DFT results

Crystal  Symmetry  Method  Remark  net spin moment [μB per atom]
Ba3Pt4In4  No. 71  r²SCAN  -  0.00
cesium hexachloroniobate(V)  No. 15  r²SCAN+rVV10  -  0.00
K3Cu3As2  R-3m  r²SCAN  -  0.00
Ca2PtN2  No. 71  r²SCAN  -  0.00
carbon  No. 71  r²SCAN+rVV10  -  0.00
Ga2AlN3  No. 44  r²SCAN+D4  -  0.00
Pb3Dy14S24  No. 5  HSE06  4f moments left out  0.00
ZnSn3Nb2O9  No. 8  r²SCAN  -  0.00
Y2CoRu3Si4  No. 115  r²SCAN  -  0.00
Ta2Rh3Ge  P63/mmc  r²SCAN  the magnetic order is undecided  0.00
Cu8Fe2O5(PO4)4  No. 5  r²SCAN+U  -  0.00
Fe6RhSi  No. 123  r²SCAN  -  2.12
NaMn(CO3)2  No. 2  r²SCAN+U  -  0.00
Zn2SiTe4  I-4  r²SCAN  -  0.00
Cu2MgGeTe4  No. 121  HSE06  -  0.00
ScGaO3  No. 12  HSEsol  -  0.00
Ti2PTe2  No. 166  optB86b-vdW  -  0.00
Co2Pt  No. 62  r²SCAN  -  1.42
Sb4Te3  No. 166  LDA  -  0.00
Ca2HfO4  P42/ncm  r²SCAN  -  0.00
MoO(PO4)  P4/n  r²SCAN+rVV10  -  0.00
LiAlSnS4  Imma  rev-vdW-DF2  -  0.00
nickel orthotellurate  No. 146  r²SCAN+U  -  0.00
MgMo2O6  No. 14  HSE06  -  0.00
Ca2AsI  No. 166  HSE06  -  0.00
Ag3SnTe3  R-3  r²SCAN+rVV10  -  0.00
ScInF6  No. 148  r²SCAN+rVV10  -  0.00
Sr3NbO6  No. 14  r²SCANh  the magnetic order is undecided  0.10
ThTiO4  No. 88  HSE06  -  0.00
Ba2Zn  No. 139  rev-vdW-DF2  -  0.00
AgMgInSe3  No. 8  r²SCAN+rVV10  -  0.00
YPdSi  Pmmn  r²SCAN  -  0.00